Calculated properties

We ran r2SCAN with HSE06 band edges on the N_O defect in monoclinic dysprosium oxide (2a site at x = 0, y = 0, z = 0, growth conditions giving the lowest defect formation energy) (remark: further charges may be stable) and found that its ΔH_f (E_F = E_VBM + E_g/2) is 1.07 eV.
When N on O's site in La3GaO6 (Cmc21) (site 4a at 0 0.45 0.7) is calculated with HSE06, the ε(+3/+2) − E_v is 1.32 eV, the E_c − ε(+3/+2) is 4.16 eV, the ε(0/-1) − E_v is 2.37 eV and the E_c − ε(0/-1) is 3.11 eV.
When the Zn_S defect in AgZnPS₄ (Pna2₁, No. 33) (position 4a, x/a = 0.11, y/b = 0.75, z/c = 0.33) is calculated with HSE06, the ε(+2/+1) − E_v is 1.18 eV, the E_c − ε(+2/+1) is 2.22 eV, the ε(+1/0) − E_v is 1.28 eV, the E_c − ε(+1/0) is 2.12 eV, the ε(0/-2) − E_v is 2.12 eV and the E_c − ε(0/-2) is 1.27 eV.
We ran r²SCAN on a random alloy of In1.25Gd0.75O3 (Ia-3) and found that its formation energy per atom is -2.51 eV atom⁻¹.